Q: What does PET-OMat-S (machine-learned potential) give for As4 Ga3 In1 (space group R3m, rhombohedral)?
A: The energy of formation is -0.3 eV/atom.